Within TASK on r2SCAN+rVV10 geometries, an orthorhombic (Pca2_1) ZrO2(001) ferroelectric capacitor with W(110) electrodes at zero bias (8 cation planes thick, bcc W strained to fit the film, abrupt single-domain model, polarization counted from cubic fluorite, with 1/2 O added and 1/2 H added for each outermost cation at its top interface, polarized toward the top interface) (remark: the same calculation in HSE06 missed its lab check) is found to have an electron barrier (interface that the polarization points away from) of 1.85 eV, an electron barrier (interface that the polarization points toward) of 1.61 eV, a hole barrier (interface that the polarization points away from) of 3.29 eV and a hole barrier (interface that the polarization points toward) of 3.53 eV.

The reaction SnH4(g) → SnH3* + H* (dissociative adsorption) at the two atoms of one dimer (bare Ge and bare Ge) on otherwise Cl-saturated Ge(001)(2×1) (2.56 nm² supercell) was studied in HSE06-D3(BJ)//r2SCAN+rVV10 with a ωB97M-V cluster correction (remark: not checked against measurements), where its adsorption energy before reaction (negative if bound) equals -0.95 eV and its reaction energy (from the separated reactants to the product) equals -2.23 eV.

Within RPBE//rev-vdW-DF2, H2* → 2 H* on hfac-precovered Ru(0001) (1.9 hfac nm⁻²) (1.59 nm² cell, hfac: hexafluoroacetylacetonate) (remark: the clean surface's value is doubtful; the clean surface's cell may differ in width) is found to have an energy of the transition state less that on the clean surface, both relative to the gas of 0.10 eV.

Within rev-vdW-DF2, the band of the Si-O stretch of OH bonded to Si (mixed with the bend of OH bonded to Si; motion of the slab's own bonds; 10 modes per cell) at the reacting site before the step O-H* + HfCp2Cl2 → O-Hf(C5H5)2Cl* + HCl on α-cristobalite SiO2(101) with a single-silanol density of 4.9 nm⁻² (1.6 nm² surface cell) (remark: not checked against measurements) is found to have an infrared intensity (per cell, field normal to the surface) of 710 km/mol.

in-plane O diffusion in the Σ5 (310)/[001] symmetric tilt GB of BCC W was studied in RPBE (remark: the same calculation in r2SCAN missed its lab check), where its migration barrier of the interstitial O (along [001]) equals 0.79 eV and its migration barrier of the interstitial O (along [1-30]) equals 1.31 eV.

Within r2SCAN molecular dynamics, one impact of a neutral 50 eV Ar atom on H-terminated Si(100)-(2×1) (one H per dimer atom) (at 75° polar incidence onto a 0 K slab, trajectory passing 1.98 Å from H 1.4 Å over the top and 1.01 Å from H 1.4 Å over the top, depths measured from the host's highest atom, positive downward, negative above) (remark: one trajectory, not a mean) is found to have a distance from the projectile to its nearest atom (at 26 fs) of 2.30 Å, a distance from the projectile to its nearest atom (at 30.2 fs) of 1.85 Å, a distance from the projectile to its nearest atom (at 36.2 fs) of 1.68 Å, a distance from the projectile to its nearest atom (at 74.1 fs) of 2.97 Å, a distance from the projectile to its nearest atom (at 125.2 fs) of 2.48 Å and a distance from the projectile to its nearest atom (at 176 fs) of 1.93 Å.

the cleavage of the Si–O bond in the oxynitride cluster model Si(NH2)3–OSiH3 of silicon oxynitride by F⁻ and NH4⁺ in water (extra explicit H2O: 3, etchant: 1 mol/L, preassociated, mechanism: associative) was studied in r2SCAN-D4/SMD//B3LYP-D4 (remark: this method missed its lab check; the change with temperature is unreliable; probably overstates the barrier, as another protonated group would leave first), where its log10 of the Eyring rate per bond in s⁻¹ (80 °C, 1 mol/L of preassociated etchant) equals 2.4.

The Ca_Al–H_i complex in alpha-alumina (R-3c) (most stable configuration of each charge state) was studied in hybrid DFT (HSE06) (remark: not checked against measurements), where its relaxation volume (charge 0) equals 14.8 Å³, its slope of the formation energy with tensile biaxial strain in the (001) plane (charge 0) equals -407 meV/%, its slope of the formation energy with tensile strain under uniaxial stress along [100] (charge 0, minimum over orientations) equals -155 meV/% and its slope of the formation energy with tensile strain under uniaxial stress along [100] (charge 0, maximum over orientations) equals -120 meV/%.

The point defect Se_O in monoclinic gallium oxide (threefold-coordinated O site with two octahedral Ga neighbors, charge state +2, Se relaxed off-site, no free-carrier scattering, 1×10²⁰ defects/cm³, 300 K, relaxation-time approximation) was studied in PBEsol (partly with r2SCAN force constants) + T-matrix and Boltzmann transport (remark: the same calculation in r2SCAN missed its lab check on dopants that give free carriers; the defect's scattering is probably a little low), where its phonon frequency (below which 50% of the heat is carried) equals 2.0 THz and its phonon mean free path (below which 50% of the heat is carried) equals 51 nm.

an unsupported (0001) film of hexagonal (P-3m1) La2O3, 6 cation layers thick (Miller indices w.r.t. a = 3.9, b = 3.9, c = 6.1 Å, 2 by 2 supercell, clean, 1 V_O and 2 Sr_La per 53 Å², dopants in the outermost cation plane) was studied in LDA on r2SCAN+rVV10 geometries (remark: not checked against measurements), where its solution energy (taking up rock-salt SrO and giving off hexagonal La2O3) equals 0.383 eV per Sr and its change on doping in the vacuum-level step (face near the dopants minus far face) equals -0.24 eV.

Within hybrid DFT (HSE06), the Cu_Zn–S_O complex in ZnO (zinc oxide) (charge 0, spin 1/2, about Cs symmetry, nucleus: O with 4 Zn at 1.98 to 1.99 Å, 2.85 Å from the atom with the most spin) is found to have a principal ¹⁷O hyperfine value (smallest in size) of -2.52 MHz, a principal ¹⁷O hyperfine value (middle in size) of -2.52 MHz, a principal ¹⁷O hyperfine value (largest in size) of -7.23 MHz and a core-polarization part of the isotropic ¹⁷O hyperfine coupling of 1.01 MHz.

Within HSE06 at r2SCAN's lattice, the Al_Hf–N_O complex in ferroelectric orthorhombic hafnium oxide (charge +1, at a 3-fold site of O, C1 symmetry, local vibrational mode: the only one, mainly a stretch of O-N) (remark: its lab check passed, but had no case like this) is found to have a harmonic wavenumber of 1002 cm-1.

The point defect Pb_Hf in HfZrO4 (HZO) (P21) (chemically ordered alloy, growth conditions giving the lowest formation energy, Δμ(Pb) = -1.39 eV, Δμ(Hf) = -9.21 eV with respect to elemental Pb and Hf) was studied in r2SCAN with HSE06 band edges (remark: not checked against measurements), where its formation energy with Fermi level at valence band top (charge 0) equals 1.00 eV, its formation energy with Fermi level at valence band top (charge -1) equals 4.11 eV, its formation energy with Fermi level at valence band top (charge -2) equals 6.97 eV and its formation energy with Fermi level in mid gap equals 1.00 eV.

The F_O–V_O complex in rutile germanium dioxide (charge 0, spin 1/2, about C2v symmetry, nucleus: O with 3 Ge at 1.87 to 1.92 Å, 4.44 Å from the atom with the most spin, mean of 2 alike) was studied in PBEsol on HSE06 geometries, where its isotropic ¹⁷O hyperfine coupling a equals -4.91 MHz, its axial ¹⁷O hyperfine coupling b (A∥ = a + 2b) equals -0.62 MHz, its quadrupole coupling eQVzz/h of ¹⁷O equals 7.69 MHz and its net spin on the atom (in its Voronoi cell) equals 0.004 electrons.

Within LAK on r2SCAN geometries, an O atom (bonded to 2 Ga and 1 Zn; 2.61 Å from the defect) at an O vacancy holding one H (charge +1; as H on metal; the missing O was bonded to 2 Ga and 1 Zn; nearest metals Ga at 1.8 Å, Ga at 2.2 Å, Zn at 2.4 Å, Ga at 2.9 Å and Ga at 3.1 Å) in amorphous gallium zinc oxide with an atomic Ga:Zn ratio of 5:1 (remark: such values missed their lab check; a learned potential made the glass) is found to have a quadrupole coupling C_Q of ¹⁷O of 3.17 MHz.

Within PBEsol ΔSCF on r2SCAN geometries, the Mg_Al–H_i complex in rhombohedral perovskite lanthanum aluminate (charge 0, atom: Mg with 1 H at 1.88 Å and 6 O at 1.91 to 2.10 Å, part of the defect) (remark: such values missed their lab check, which had only other elements; the frozen core may make Mg's shifts 10 to 20% too large) is found to have a core-level Mg 2p binding-energy shift (relative to Mg on Al's site at charge -1) of 0.42 eV.

The point defect Y_Si in 3C-silicon carbide (F-43m) (defect charge +1, spin moment 2 μ_B, concentration 1·10²⁰ cm⁻³, neglecting scattering by free electrons and holes) was studied in r2SCAN + T-matrix and Boltzmann transport (remark: this method missed its lab check on dopants that give free carriers; the defect's scattering is probably a little low; leaves out scattering by the defect's spin or reorientation), where its mean phonon-defect scattering rate from the force-constant change alone (2 THz) equals 1.3 ns⁻¹, its mean phonon-defect scattering rate from the force-constant change alone (3 THz) equals 11 ns⁻¹, its mean phonon-defect scattering rate from the force-constant change alone (4 THz) equals 210 ns⁻¹, its mean phonon-defect scattering rate from the force-constant change alone (6 THz) equals 250 ns⁻¹, its mean phonon-defect scattering rate from the force-constant change alone (8 THz) equals 130 ns⁻¹ and its mean phonon-defect scattering rate from the force-constant change alone (12 THz) equals 81 ns⁻¹.

Within DFT-PBEsol, layered hexagonal AlN alloyed with Mg and Zr (16.7% and 16.7% of the cation sublattice, respectively), flat layers imposed (0% biaxial strain relative to the wurtzite phase's (0001) plane, one Al32Mg8Zr8N48 SQS cell) (remark: not checked against measurements) is found to have an energy relative to the wurtzite film of 218.3 meV per formula unit.

the gas-phase abstraction reaction of O atoms with GeH4 to give GeH3 and OH was studied in PW6B95-D3(BJ)//ωB97X-D3(BJ) (remark: the same calculation in ωB97M-V missed its lab check on activation energies), where its activation enthalpy at 298 K (from separated reactants, triplet path) equals -10.4 kJ/mol.

The reaction La-O + NH3 → La-NH2 + H-O of one molecule with one La-O bond in amorphous phase of La2Si2O7 (arithmetic mean across 3 typical bonds) was studied in rev-vdW-DF2 on r2SCAN+rVV10 geometries (remark: the same calculation in r2SCAN+rVV10 missed its lab check on reaction energies; a learned potential made the glass; the search is unsure in glasses with a metal; at some sites the attacked bond doesn't fully break; at some sites it includes a lasting rearrangement of the glass), where its reaction energy (from the free gas and the empty glass, negative if favourable) equals 1.23 eV.

An F atom (bonded to C; F-C 1.30 Å; one of 2 alike) of intact adsorbed hexafluorobutadiene on bare β-Si3N4(0001) (coverage 0.67 per nm²) was studied in HSE06 ΔSCF on r2SCAN+rVV10 geometries (remark: not checked against measurements; the surface is metastable, as it has a lower form; at best metastable, as a reacted form is lower; less sure, as electrons probably drifted into a level that the hole pulls down), where its core-level F 1s binding-energy shift (relative to F bonded to C in gaseous C4F6, F-C 1.31 Å) equals 0.21 eV.

Within r2SCAN+rVV10 on rev-vdW-DF2 geometries, an ordered monolayer of the carboxylic acid C7HF5O2 (R-COOH → RCOO* + ½ H2, R = pentafluorophenyl) on bare Ni(111) surface (packing density 3.21 molecules/nm², 2 per supercell) (remark: this kind of calculation missed its lab check; such changes were mostly too negative) is found to have a change in work function on coating of 0.13 eV.

adsorbed (CH3)3CNH2 on Rh(111) with preadsorbed CH2CHCH2 at 3.0 per nm² (supercell area of 1.01 nm²) was studied in r2SCAN+rVV10//rev-vdW-DF2 (remark: the same calculation in rev-vdW-DF2 missed its lab check on clean surfaces; the layer rearranges into a higher form than its reference, and a lower one may exist; the slab's lower magnetic state isn't used), where its adsorption energy (negative if bound) equals -0.96 eV and its change in adsorption energy from the clean surface (positive if weaker) equals 0.71 eV.

MoO2Br2 adsorbed on Si-terminated Mo3Si(110) precovered with 14.8 H per nm² (1.35 nm² cell) was studied in rev-vdW-DF2 (remark: this method missed its lab check on clean surfaces; the layer rearranges into a higher form than its reference, and a lower one may exist), where its adsorption energy (negative if bound) equals -3.03 eV.

Within hybrid DFT (HSE06), a vanadium substitutional on aluminum in YAG (YAG) (16a site, CN = 6 (O), d_avg = 1.92 Å) (remark: this method missed its lab check on levels) is found to have a zero phonon line (electron capture at charge +1) of 3.52 eV, a relaxation energy (electron capture at charge +1) of 1.13 eV, a mean phonon energy (electron capture at charge +1) of 88 meV, a lower bound on the Huang Rhys factor (electron capture at charge +1) of 12.9, a classical barrier to nonradiative capture (electron capture at charge +1) of 1.27 eV and an emission peak if radiative (electron capture at charge +1) of 2.39 eV.

Within r2SCAN with HSE06 band edges, the point defect Bi_P in InAlP2 (indium aluminum phosphide) (P-4m2) is found to have a highest stable charge of 1 e and a lowest stable charge of 0.00 e.

Within RPBE + harmonic transition-state theory on rescaled r2SCAN geometries and vibrations, interstitial helium (He_i) diffusion in WC (tungsten carbide) (P-6m2) (direction of minimum diffusivity, lying in the (001) plane) (remark: not checked against measurements) is found to have a log10 of the diffusivity in m²/s (100 °C) of -29.7, a log10 of the diffusivity in m²/s (400 °C) of -19.3, a log10 of the diffusivity in m²/s (800 °C) of -14.4, an activation energy of diffusion (Arrhenius slope at 400 °C) of 1.73 eV and a log10 of the diffusion prefactor D0 in m²/s (400 °C) of -6.3.

A Ga atom (bonded to 4 O; 3.51 Å from the defect) at an O vacancy with one H 3.7 Å away (charge -1; as H on metal; the missing O was bonded to 1 In and 2 Ga; the metals nearest to the vacant site are In at 1.5 Å, In at 2.0 Å, In at 2.4 Å, In at 3.3 Å and Ga at 3.3 Å) in amorphous indium gallium oxide with an atomic In:Ga ratio of 1:1 was studied in LAK on r2SCAN geometries (remark: such values missed their lab check; a learned potential made the glass; it may ionize in a larger cell; metals trap two of the electrons, and in HSE06 such forms are almost never as stable as charge +1), where its quadrupole coupling C_Q of ⁷¹Ga equals 15.9 MHz.

Within PBEsol on r2SCAN+rVV10 geometries, the short-circuited NbN(111)/Pca2_1-HfO2(001)/NbN(111) heterostructure with each electrode terminated by its N plane (8 cation layers thick, NbN (NaCl structure) strained to the film's in-plane lattice, single-domain state, abrupt interfaces, polarization zero at cubic fluorite) (remark: the same calculation in HSE06 missed its lab check; an electrode reconstructed) is found to have a hole barrier (interface that the polarization points toward) of 0.51 eV.

Si–O bond cleavage in SiH(OSiH3)2–OSiH3 (HSQ cluster model) by HF2⁻ in aqueous solution (with 3 extra explicit water molecules and 1 M etchant, via an associative route other than the lowest route identified) was studied in LC-ωPBE-D3(BJ)/SMD//B3LYP-D4 (remark: this method missed its lab check; rough, as a constrained structure stands in for a saddle), where its Gibbs energy barrier at 25 °C (largest rise from the reactants or any minimum reached first) equals 56.2 kJ/mol.

Within LAK on r2SCAN geometries, an In atom (bonded to 6 O; 3.63 Å from the defect) at an O vacancy holding one H (charge +1; as H on metal; the missing O was bonded to 1 In and 2 Ga; nearest metals Ga at 1.7 Å, Ga at 1.8 Å, In at 2.6 Å, Ga at 3.3 Å and In at 3.7 Å) in amorphous In-Ga oxide (In:Ga = 1:5) (remark: such values missed their lab check, which had only other elements; a learned potential made the glass; the sign means little, as η is near 1) is found to have a quadrupole coupling C_Q of ¹¹⁵In of -184 MHz.

the first transition state in the aqueous cleavage of the Si-N bond of Si(OH)2F-NHSiH3 (a cluster model of silicon nitride) by F⁻ with NH4⁺ (3 further explicit waters, etchant at 1 mol/L, its parts already together, associative path; at this point: Si-F forms) was studied in B3LYP-D4/C-PCM, where its Si-N distance (bond to the leaving group) equals 1.705 Å, its magnitude of the imaginary frequency equals 86 cm-1, its Si-F distance (forming bond) equals 2.411 Å and its angle between the forming bond and the bond to the leaving group equals 79 degrees.